DFT results

transition-state theory on r2SCAN+rVV10 predicts that the reaction Ru(tmm)(CO)3 → Ru(tmm)(CO)2* + CO* (Ru(tmm)(CO)3 = tricarbonyl(trimethylenemethane)ruthenium) at a full inhibitor layer of p-toluidine (bound by toluidine → C7H8N* + ½ H2; 4.0 per nm²), less one molecule per cell, on bare copper(111) (10 Pa gas pressure, 1.48 nm² cell) (remark: not checked against measurements; from a constrained structure, not a true saddle; the inhibitors move aside, over an unknown barrier; the top may be a constrained point on the way into the layer; with estimated vibrations) has an Ea(from adsorbed state, 250 °C) in the Arrhenius rate law of 0.59 eV, a base-10 logarithm of the Arrhenius A factor for reaction from the adsorbed precursor state in s⁻¹ at 250 °C of 12.1, a log10 of the rate constant from the adsorbed state in s⁻¹ at 250 °C of 6.4, a decadic logarithm of the reverse reaction rate constant, k in s⁻¹, at 250 °C of 3.8 and a log10 of the gross forward rate per site in s⁻¹ at 250 °C, not corrected for the reverse reaction of -2.0.
transition-state theory on ωB97M-V//r2SCAN+rVV10 predicts that the reaction Ru(cymene)(chd) → Ru(cymene)* + chd (Ru(cymene)(chd) = (1,3-cyclohexadiene)(p-cymene)ruthenium) on amorphous Al2O3 film surface with an areal OH density of 7.2/nm² (10 Pa gas pressure, 1.11 nm² cell) (remark: r2SCAN+rVV10 missed its lab check on sticking probabilities; a lower path may exist; crowded by its periodic images; includes a surface proton's move; one patch of a glass that a learned potential made; other bonds change too; the adsorbed product is no minimum; the products lie above the transition state; the saddle may be that of another motion; the slab has a lower form) has a log10 of the net rate per site in s⁻¹ at 150 °C, for this reaction in the absence of competing ones of -26.7, a log10 of the net rate per site in s⁻¹ at 250 °C, for this reaction in the absence of competing ones of -20.2, a log10 of the net rate per site in s⁻¹ at 350 °C, for this reaction in the absence of competing ones of -16.4 and a log10 of the net rate per site in s⁻¹ at 450 °C, for this reaction in the absence of competing ones of -13.7.
r2SCAN+rVV10 gives the reaction O-H* + Co(iPr-amd)2 → O-Co(iPr-amd)* + HiPr-amd (Co(iPr-amd)2 = bis(N,N'-diisopropylacetamidinato)cobalt) at a full inhibitor layer of (dimethylamino)trimethylsilane (bound by SiMe3(NMe2) + H* → SiC3H9* + C2H7N; 0.7 per nm²) on SiOCH model surface of methylated a-SiO2 (2.8 Si-CH3/nm², 1.4 OH/nm²) (1.45 nm² surface unit cell) (remark: not checked against measurements; its electronic state is in doubt; one patch of a glass that a learned potential made; the slab may have a lower form) an energy of the adsorbed products relative to the separated reactants of -0.65 eV.
transition-state theory on r2SCAN+rVV10 gives the reaction [C2H3O2]* + Ru(cymene)(chd) → [C2H3O2]Ru(cymene)* + chd (Ru(cymene)(chd) = (1,3-cyclohexadiene)(p-cymene)ruthenium) at a full inhibitor layer of acetic acid (bound by AcOH → C2H3O2* + ½ H2; 7.6 per nm²), less one molecule per cell, on bare ruthenium(0001) (10 Pa gas pressure, 1.57 nm² cell) (remark: not checked against measurements; a spectator ligand has slipped on or left its metal; an unconfirmed saddle; with estimated vibrations) a log10 of the net rate per site in s⁻¹ at 150 °C, for this reaction in the absence of competing ones of -27.4, a log10 of the net rate per site in s⁻¹ at 250 °C, for this reaction in the absence of competing ones of -22.1 and a log10 of the net rate per site in s⁻¹ at 350 °C, for this reaction in the absence of competing ones of -18.8.
transition-state theory on ωB97M-V//r2SCAN+rVV10 gives the reaction O-H* + Hf(NMe2)4 → O-Hf(NMe2)3* + HNMe2 (Hf(NMe2)4 = tetrakis(dimethylamido)hafnium) at a full inhibitor layer of pinacolborane (bound by HBpin + H* → BC6H12O2* + H2; 3.3 per nm²), less one molecule per cell, on amorphous HfO2 with 6.7 OH per nm² (1.19 nm² cell, gas at 10 Pa) (remark: not checked against measurements; a surface atom is drawn up, over an unknown barrier; an unconfirmed saddle; one patch of a glass that a learned potential made; with estimated vibrations) a log10 of the rate constant from the adsorbed state in s⁻¹ at 250 °C of -16.3.
transition-state theory on HSE06-D3(BJ)//r2SCAN+rVV10 predicts that H2 adsorbed on amorphous WO3 with 4.1 OH/nm² (native-oxide model for W) after O-H* + MoOCl4 → O-MoOCl3* + HCl (1.46 nm² surface unit cell) (remark: not checked against measurements; one patch of a glass that a learned potential made; the precursor's own reaction is doubtful; the reference surface relaxed to a lower form) has an Arrhenius parameter Ea of molecular desorption at 250 °C of 0.04 eV, a log10 of the molecular desorption rate constant in s⁻¹ at 150 °C of 12.4, a log10 of the molecular desorption rate constant in s⁻¹ at 250 °C of 12.5, a log10 of the molecular desorption rate constant in s⁻¹ at 350 °C of 12.6 and a log10 of the molecular desorption rate constant in s⁻¹ at 450 °C of 12.6.
r2SCAN+rVV10 predicts that the reaction [C3H9O3Si]* + Ru(tmm)(CO)3 → [C3H9O3Si]Ru(tmm)(CO)2* + CO (Ru(tmm)(CO)3 = tricarbonyl(trimethylenemethane)ruthenium) at a full inhibitor layer of trimethoxy(propyl)silane (bound by Si(nPr)(OMe)3 → SiC6H15O3* + ½ H2; 1.4 per nm²) on bare cobalt(0001) (1.47 nm² surface unit cell) (remark: not checked against measurements; from a constrained structure, not a true saddle; the true top may be higher) has a transition-state level, with the zero of energy at the separated reactants of 1.88 eV and an activation energy from the adsorbed state of 2.42 eV.
rev-vdW-DF2//r2SCAN+rVV10 predicts that bis(cyclopentadienyl)dihydridomolybdenum adsorbed on a full inhibitor layer of acetic acid (bound by AcOH + NH2* → C2H3O2* + NH3; 4.3 per nm²) on amorphous Si3N4 with 4.3 NH2 and 4.3 NH per nm² (1.16 nm² cell) (remark: not checked against measurements; one patch of a glass that a learned potential made; the slab has a lower form) has a molecular adsorption energy (negative if bound) of -0.75 eV.
transition-state theory on HSE06-D3(BJ)//r2SCAN+rVV10 predicts that the reaction O-H* + Ru(EtCp)2 → O-Ru(EtCp)* + EtCpH (Ru(EtCp)2 = bis(ethylcyclopentadienyl)ruthenium) at a full inhibitor layer of (dimethylamino)trimethylsilane (bound by SiMe3(NMe2) + H* → SiC3H9* + C2H7N; 2.8 per nm²) on wurtzite CoO(0001) with 5.7 bridging OH per nm² (a model of cobalt's native oxide) (1.40 nm² cell, gas at 10 Pa) (remark: not checked against measurements; from a constrained structure, not a true saddle; the final products' energy is unknown; with estimated vibrations) has a log10 of the net rate per site in s⁻¹ at 150 °C, for this reaction in the absence of competing ones of -65.6, a log10 of the net rate per site in s⁻¹ at 250 °C, for this reaction in the absence of competing ones of -53.3 and a log10 of the net rate per site in s⁻¹ at 350 °C, for this reaction in the absence of competing ones of -44.9.
optB88-vdW//r2SCAN+rVV10 predicts that the reaction [C4H7O]* + MoCl5 → Cl* + [C4H7O]MoCl4* at a full inhibitor layer of butanal (bound by butanal → C4H7O* + ½ H2; 5.4 per nm²) on bare platinum(111) (1.67 nm² surface unit cell) (remark: not checked against measurements; an unconfirmed saddle; the adsorbed precursor is ionized, so this holds only at about one per cell; the reference layer relaxed to a lower form) has an activation energy from the adsorbed state of 2.32 eV.
transition-state theory on optB88-vdW//r2SCAN+rVV10 gives the reaction [C5H14NSi]* + MoO2Cl2 → Cl* + [C5H14NSi]MoO2Cl* at a full inhibitor layer of (dimethylamino)trimethylsilane (bound by SiMe3(NMe2) → SiC5H14N* + ½ H2; 1.9 per nm²) on bare iridium(111) (10 Pa gas pressure, 1.59 nm² cell) (remark: not checked against measurements; an unconfirmed saddle; the product can fall back, so it assumes a further step that takes 1 s; with estimated vibrations) a log10 of the net rate per site in s⁻¹ at 250 °C, for this reaction in the absence of competing ones of -13.4, a log10 of the net rate per site in s⁻¹ at 400 °C, for this reaction in the absence of competing ones of -13.4 and a log10 of the net rate per site in s⁻¹ at 550 °C, for this reaction in the absence of competing ones of -13.4.
optB88-vdW//r2SCAN+rVV10 gives tetrakis(ethylmethylamido)hafnium adsorbed on NiSi(010) (bare, space group Pnma, shortest axis b) (2.26 nm² surface unit cell) (remark: not checked against measurements; the slab has a lower form) a molecular adsorption energy (negative if bound) of -2.52 eV.
ωB97M-V//r2SCAN+rVV10 gives the reaction O-[C3H9Si]* + TiCl4 → O-TiCl3* + [C3H9Si]Cl at a full inhibitor layer of (dimethylamino)trimethylsilane (bound by SiMe3(NMe2) + H* → SiC3H9* + C2H7N; 3.4 per nm²), less one molecule per cell, on amorphous TiO2 film surface with an areal OH density of 4.1/nm² (1.46 nm² surface unit cell) (remark: not checked against measurements; one patch of a glass that a learned potential made) a transition-state level, with the zero of energy at the separated reactants of 0.16 eV, an activation energy from the adsorbed state of 1.32 eV, an energy of the adsorbed products relative to the separated reactants of -0.28 eV and a reaction energy to the fully separated products, referenced to the separated reactants of -0.16 eV.
transition-state theory on HSE06-D3(BJ)//r2SCAN+rVV10 predicts that the reaction Ge-H* + Ru(tmm)(CO)3 → Ge-Ru(CO)3(tmm·H)* (Ru(tmm)(CO)3 = tricarbonyl(trimethylenemethane)ruthenium) on Si0.5Ge0.5(100), with OH on each dimer's Si and H on its Ge, on alternate sides of the row (1.22 nm² cell, gas at 10 Pa) (remark: r2SCAN+rVV10 missed its lab check on sticking probabilities; one random arrangement of the alloy) has a log10 of the net rate per site in s⁻¹ at 150 °C, for this reaction in the absence of competing ones of -12.8, a log10 of the net rate per site in s⁻¹ at 250 °C, for this reaction in the absence of competing ones of -10.6, a log10 of the net rate per site in s⁻¹ at 350 °C, for this reaction in the absence of competing ones of -9.0 and a log10 of the net rate per site in s⁻¹ at 450 °C, for this reaction in the absence of competing ones of -8.0.
transition-state theory on rev-vdW-DF2//r2SCAN+rVV10 predicts that the reaction Hf(NMe2)4 → C8H23HfN4* + H* (by C-H scission; Hf(NMe2)4 = tetrakis(dimethylamido)hafnium) at a full inhibitor layer of aniline (bound by aniline → C6H6N* + ½ H2; 3.0 per nm²), less one molecule per cell, on bare rhodium(111) (10 Pa gas pressure, 0.99 nm² cell) (remark: not checked against measurements; its electronic state is in doubt; r2SCAN+rVV10's magnetism here may be an artefact; with estimated vibrations) has an Ea(from adsorbed state, 250 °C) in the Arrhenius rate law of 0.32 eV, a log10 of the rate constant from the adsorbed state in s⁻¹ at 250 °C of 10.0, a decadic logarithm of the reverse reaction rate constant, k in s⁻¹, at 250 °C of 7.9 and a base-10 logarithm of the reactive sticking coefficient, 250 °C of -2.2.
rev-vdW-DF2//r2SCAN+rVV10 gives the reaction Mo(PhEt)2 → Mo(PhEt)* + PhEt (Mo(PhEt)2 = bis(ethylbenzene)molybdenum) on amorphous MoO3 with 4.1 OH per nm² (a model of molybdenum's native oxide) (1.46 nm² cell) (remark: r2SCAN+rVV10 missed its lab check on barriers; a lower path may exist; from a constrained structure, not a true saddle; one patch of a glass that a learned potential made) an activation energy from the adsorbed state of 0.84 eV and a transition-state level, with the zero of energy at the separated reactants of -1.44 eV.